DFT results

crystal, case, method, remark, result
"TiN (100), bare", "reaction Mo(PhEt)2 → Mo(PhEt)* + PhEt* (Mo(PhEt)2 = bis(ethylbenzene)molybdenum) at a full inhibitor layer of aniline (bound by aniline → C6H6N* + ½ H2; 4.5 per nm²), less one molecule per cell,, supercell area of 1.78 nm²", rev-vdW-DF2//r2SCAN+rVV10, "not checked against measurements; a structure isn't fully relaxed; from a constrained structure, not a true saddle", "ΔE‡ relative to the separated reactants 4.65 eV; inhibitor-induced shift in transition-state energy (inhibited minus uninhibited surface, each at its best site) 4.44 eV"
amorphous SiO₂ with 4.1×10¹⁴ OH/cm², "reaction O-H* + MoO2Cl2 → O-MoO2Cl* + HCl at a full inhibitor layer of butyltrihydroxysilane (bound by Si(nBu)(OH)3 + H* → SiC4H11O2* + H2O; 2.8 per nm²), supercell area of 1.45 nm²", optB88-vdW//r2SCAN+rVV10, not checked against measurements; an unconfirmed saddle; one patch of a glass that a learned potential made; the slab has a lower form, ΔE‡ relative to the separated reactants 0.30 eV; transition-state energy relative to the adsorbed state 1.35 eV